First-principles data

Compound	Space group	System	Method	Remark	Result
3C-silicon carbide	F-43m	zinc atom occupying a silicon lattice site, neutral defect with 2 unpaired electrons, concentration 1 × 10²⁰ cm⁻³	HSE06 (partly with r²SCAN force constants) + T-matrix and Boltzmann transport	the same calculation in r2SCAN missed its lab check; leaves out scattering by the defect's spin or reorientation; rough, as its spin state depends on the k-points	mean phonon-defect scattering rate τ⁻¹ at 2 THz from the force-constant perturbation VK alone 0.91 ns⁻¹; mean phonon-defect scattering rate τ⁻¹ at 3 THz from the force-constant perturbation VK alone 6.1 ns⁻¹; mean phonon-defect scattering rate τ⁻¹ at 4 THz from the force-constant perturbation VK alone 32 ns⁻¹; mean phonon-defect scattering rate τ⁻¹ at 6 THz from the force-constant perturbation VK alone 250 ns⁻¹; mean phonon-defect scattering rate τ⁻¹ at 8 THz from the force-constant perturbation VK alone 150 ns⁻¹; mean phonon-defect scattering rate τ⁻¹ at 12 THz from the force-constant perturbation VK alone 79 ns⁻¹
cubic diamond (carbon)	-	chlorine on a lattice site, q = +2, S = 1/2, n_def = 1 × 10²⁰ cm⁻³, no scattering by free electrons or holes	HSE06 (partly with r²SCAN force constants) + T-matrix and Boltzmann transport	the same calculation in r2SCAN missed its lab check on dopants that give free carriers; leaves out scattering by the defect's spin or reorientation; from a small supercell, whose images affect the defect strongly; the force constants are rough	mean phonon-defect scattering rate τ⁻¹ at 4 THz from the force-constant perturbation VK alone 0.91 ns⁻¹; mean phonon-defect scattering rate τ⁻¹ at 6 THz from the force-constant perturbation VK alone 6.3 ns⁻¹; mean phonon-defect scattering rate τ⁻¹ at 8 THz from the force-constant perturbation VK alone 44 ns⁻¹; mean phonon-defect scattering rate τ⁻¹ at 12 THz from the force-constant perturbation VK alone 180 ns⁻¹; mean phonon-defect scattering rate τ⁻¹ at 16 THz from the force-constant perturbation VK alone 150 ns⁻¹; mean phonon-defect scattering rate τ⁻¹ at 24 THz from the force-constant perturbation VK alone 110 ns⁻¹
monoclinic gallium(III) oxide	-	lithium interstitial, defect charge +1, concentration 1e20 cm⁻³, carrier-phonon scattering not included	HSE06 (partly with r²SCAN force constants) + T-matrix and Boltzmann transport	the same calculation in r2SCAN missed its lab check on dopants that give free carriers; the defect's scattering is probably a little low	mean phonon-defect scattering rate τ⁻¹ at 1.5 THz from the force-constant perturbation VK alone 1.3 ns⁻¹; mean phonon-defect scattering rate τ⁻¹ at 2 THz from the force-constant perturbation VK alone 7.5 ns⁻¹; mean phonon-defect scattering rate τ⁻¹ at 3 THz from the force-constant perturbation VK alone 66 ns⁻¹; mean phonon-defect scattering rate τ⁻¹ at 4 THz from the force-constant perturbation VK alone 60 ns⁻¹; mean phonon-defect scattering rate τ⁻¹ at 6 THz from the force-constant perturbation VK alone 64 ns⁻¹
wurtzite aluminum nitride	-	molybdenum atom occupying an aluminum lattice site, charge state +1, 2 unpaired electrons, free-carrier scattering neglected, defect concentration 1 × 10²⁰ cm⁻³	HSE06 (partly with r²SCAN force constants) + T-matrix and Boltzmann transport	the same calculation in r2SCAN missed its lab check on dopants that give free carriers; the defect's scattering is probably a little low; leaves out scattering by the defect's spin or reorientation	mean phonon-defect scattering rate τ⁻¹ at 2 THz from the force-constant perturbation VK alone 0.67 ns⁻¹; mean phonon-defect scattering rate τ⁻¹ at 3 THz from the force-constant perturbation VK alone 4.9 ns⁻¹; mean phonon-defect scattering rate τ⁻¹ at 4 THz from the force-constant perturbation VK alone 36 ns⁻¹; mean phonon-defect scattering rate τ⁻¹ at 6 THz from the force-constant perturbation VK alone 65 ns⁻¹; mean phonon-defect scattering rate τ⁻¹ at 8 THz from the force-constant perturbation VK alone 67 ns⁻¹; mean phonon-defect scattering rate τ⁻¹ at 12 THz from the force-constant perturbation VK alone 40 ns⁻¹
beta-Si3N4	P63/m	Y on Si's site, charge -1, no free-carrier scattering, 1e20 defects/cm³	PBEsol (partly with r²SCAN force constants) + T-matrix and Boltzmann transport	the same calculation in r2SCAN missed its lab check on dopants that give free carriers; the defect's scattering is probably a little low; this method makes the pure crystal's conductivity far too high	mean phonon-defect scattering rate τ⁻¹ at 2 THz from the force-constant perturbation VK alone 5.1 ns⁻¹; mean phonon-defect scattering rate τ⁻¹ at 3 THz from the force-constant perturbation VK alone 58 ns⁻¹; mean phonon-defect scattering rate τ⁻¹ at 4 THz from the force-constant perturbation VK alone 220 ns⁻¹; mean phonon-defect scattering rate τ⁻¹ at 6 THz from the force-constant perturbation VK alone 230 ns⁻¹; mean phonon-defect scattering rate τ⁻¹ at 8 THz from the force-constant perturbation VK alone 190 ns⁻¹; mean phonon-defect scattering rate τ⁻¹ at 12 THz from the force-constant perturbation VK alone 120 ns⁻¹
alpha-aluminum oxide	-	platinum atom occupying an aluminum lattice site, defect charge +1, concentration 1e20 cm⁻³, carrier-phonon scattering not included	r²SCAN + T-matrix and Boltzmann transport	this method missed its lab check on dopants that give free carriers; the defect's scattering is probably a little low	mean phonon-defect scattering rate τ⁻¹ at 2 THz from the force-constant perturbation VK alone 0.29 ns⁻¹; mean phonon-defect scattering rate τ⁻¹ at 3 THz from the force-constant perturbation VK alone 1.6 ns⁻¹; mean phonon-defect scattering rate τ⁻¹ at 4 THz from the force-constant perturbation VK alone 5.0 ns⁻¹; mean phonon-defect scattering rate τ⁻¹ at 6 THz from the force-constant perturbation VK alone 23 ns⁻¹; mean phonon-defect scattering rate τ⁻¹ at 8 THz from the force-constant perturbation VK alone 41 ns⁻¹; mean phonon-defect scattering rate τ⁻¹ at 12 THz from the force-constant perturbation VK alone 100 ns⁻¹
rhombohedral indium gallium zinc oxide (ZnInGaO4)	R3m	erbium atom occupying an indium lattice site, ordered structure, neutral charge state, defect concentration 1×10²⁰ cm⁻³	r²SCAN + T-matrix and Boltzmann transport	this method missed its lab check; the real, disordered material conducts heat much less well	mean phonon-defect scattering rate τ⁻¹ at 0.5 THz from the force-constant perturbation VK alone 0.0013 ns⁻¹; mean phonon-defect scattering rate τ⁻¹ at 1 THz from the force-constant perturbation VK alone 0.018 ns⁻¹; mean phonon-defect scattering rate τ⁻¹ at 1.5 THz from the force-constant perturbation VK alone 0.084 ns⁻¹; mean phonon-defect scattering rate τ⁻¹ at 2 THz from the force-constant perturbation VK alone 4.6 ns⁻¹; mean phonon-defect scattering rate τ⁻¹ at 3 THz from the force-constant perturbation VK alone 13 ns⁻¹; mean phonon-defect scattering rate τ⁻¹ at 4 THz from the force-constant perturbation VK alone 12 ns⁻¹